First-principles data

| Compound | Space group | Functional | Mean distance between the Cu site and its first-shell neighbors [Å] |
|---|---|---|---|
| Cu$_{2}$TaCo$_{3}$ | Cm | DFT (PBEsol) | 2.545 |